DFT results

trigonal Ta2TiSi2C5 (space group P3m1) (-3% biaxial strain in the (11-20) plane) was studied in r2SCAN, where its density of states within about 0.2 eV of the Fermi level equals 0.232 states/eV per atom, its energy relative to the unstrained cell equals 27.45 meV/atom and its mean in-plane stress, positive in tension equals -11.55 GPa.